Formula & Symmetry & Case & Functional & Remark & Surface formation energy [J m-2] \\
\hline
Ba11Ca6MgB12N24 & Cm & (110) surface & r2SCAN+rVV10 & may be polar & 1.23 \\
ZnWO4 (zinc tungsten oxide) & P-43m, No. 215 & (311)-oriented surface & r2SCAN & may be polar & 0.76 \\
Co4CuGa9Ge2 & P2, No. 3 & (110)-oriented surface, spin-paired calculation & r2SCAN+rVV10 & - & 1.25 \\
Ni11Mn3O16 & C2/m, No. 12 & (111)-oriented surface & r2SCAN+U & - & 1.11 \\
Li24CuZn7P4 & P3m1, No. 156 & (10-10)-oriented surface & r2SCAN & perhaps lowered by a distortion & 0.69 \\
AlTe2 & P-3m1, No. 164 & (11-22)-oriented surface & rev-vdW-DF2 & perhaps lowered by a distortion & 0.28 \\
SmPd2Pb & P63/mmc, No. 194 & (10-10)-oriented surface & r2SCAN & - & 1.14 \\
WSi2N4 & P-6m2 & (10-16) surface & r2SCAN & may be polar & 3.72 \\
LiAlHf2N4 & Pc, No. 7 & (10-1)-oriented surface & r2SCAN & - & 1.67 \\
CuZn2InSe4 & I-42m & (110) surface & r2SCAN & - & 0.42 \\
Cu2Ge3O8 & C2/m & (100) surface & r2SCAN+U+rVV10 & - & 0.86 \\
AgSb2Se6 & P-31m & (0001) surface & r2SCAN+rVV10 & - & 0.21 \\